Calculated properties

According to LDA, monoclinic ordered Sr₀.₇₅Ca₁.₂₅NF [Cm] has a formation energy of -2.47 eV/atom.